Calculated properties

With r2SCAN, we obtain for a NbAl2(10-12) slab in P6_3/mmc a surface energy per unit area of 1.58 J m⁻².
With r2SCAN, we obtain for Li2LaCu9 in R-3m a magnetization M of 0.00 μB/atom.
Calculations on GeAs2Se4 in R-3m with rev-vdW-DF2 yield an atomic volume of 22.9 Å³/atom.
Calculations on dititanium trisulfide (Ti2S3) in C2/m with r2SCAN yield a magnetization M of 0.00 μB/atom.
With r2SCAN, we obtain for Hf5Sn3 in P6_3/mcm a heat of formation of -0.43 eV/atom.
Calculations on TbOBr in P4/nmm with HSE06 (remark: 4f levels left out) yield a calculated minimum vertical gap between the valence and conduction bands of 5.74 eV and a calculated SOC-corrected band gap of 5.61 eV.
With r2SCAN+U, we obtain for a neutral Ni vacancy in Ni5O8 in R-3m (nickel-rich environment) a formation energy of 4.91 eV.
Calculations on Cu16In7Al8BSe16S16 in P1 with r2SCANh yield an atomic volume of 20.8 Å³/atom.
With r2SCANh, we obtain for Ag24VSb7S32 in Cm a calculated electronic band gap of 1.41 eV.
With r2SCAN+rVV10, we obtain for Ag2SiSeS2 in Imm2 a modulus of rigidity (G) of 11 GPa and an elastic modulus (E) of 31 GPa.
With DD-r2SCANH, we obtain for pseudowollastonite (monocalcium silicate) in C2/c a bandgap difference (lowest direct − fundamental, DD-r2SCANH) of 0.00 eV.
Calculations on NaInAl2Te4 in I422 with DD-r2SCANH with spin-orbit coupling yield a bandgap difference (lowest direct − fundamental, DD-r2SCANH) of 0.05 eV.